Within DFT (PBE), AlGaP2 [P-4m2, No. 115] (2/2 superlattice) is found to have a Debye temperature (elastic) of 473.5 K. NbMoCr2Al2C2 [P3m1, No. 156] (1/1 superlattice) was studied in PET-OMat-S (machine-learned potential), where its Debye temperature (elastic) equals 591.2 K. Within PET-OMat-S (machine-learned potential), Ni3Sn2Sb2 [Cm, No. 8] is found to have a Debye temperature (elastic) of 278.4 K. InGaPAs [Pmm2, No. 25] (1/1 superlattice) was studied in PET-OMAD-S (machine-learned potential), where its Debye temperature (elastic) equals 290.5 K. CuAu-ordered InGaSb2 [P-4m2, No. 115] (1/1 superlattice) was studied in PET-OMat-S (machine-learned potential), where its Debye temperature (elastic) equals 204.4 K. Pd2NiPtGe4 [Pm, No. 6] (1/1 superlattice) was studied in MACE-MPA-0 (machine-learned potential), where its Debye temperature (elastic) equals 281.3 K. In2Ga2Sb3P [P-42m, No. 111] (2/2 superlattice) was studied in PET-OMAD-S (machine-learned potential), where its Debye temperature (elastic) equals 221.1 K. InSc2AlO6 [R3] was studied in DFT-LDA, where its Debye temperature (elastic) equals 620.4 K.